Calculated properties

At the r2SCAN level, grain boundary diffusion of Te along the Σ5 (310)[001] symmetric tilt grain boundary in fcc Rh (remark: this method missed its lab check) shows a substitutional Te energy relative to the most stable Te site there of 0.00 eV, an energy of the Te_Rh–V_Rh pair relative to the most stable Te state there of 0.71 eV and an energy of interstitial or interstitialcy Te above the most favourable Te configuration there of 1.11 eV.